Calculated properties

| Crystal | Case | Functional | Remark | Length of the O atom's shortest bond, to Ti [Å] | Bader charge of the O atom [e] |
|---|---|---|---|---|---|
| O interstitial in a stack of amorphous Al2O3 between two TiN(001) electrodes | 2.1 Å inside the electrode from interface 1, 8.6×10¹³ per cm² | r²SCAN | one site in one model; the defect moves or rebonds away from this site | 2.170 | -1.45 |